DFT results

1. AlGaCu2O4 (C2/m, no. 12): DFT (PBEsol) volume 10.6 Å³ per atom
2. omega-titanium, +1% uniaxial strain along [11-20]: DFT (r2SCAN) density of states within about 0.2 eV of the Fermi level 0.799 states/eV per atom, mean Fermi velocity 2.194 10⁵ m/s, energy relative to the unstrained cell 0.923 meV/atom, uniaxial stress, positive in tension 1.764 GPa